* CuP2O6 [C2/c, monoclinic]: DFT-PBEsol (remark: the magnetic order is undecided) magnetic moment 0.11 μB per atom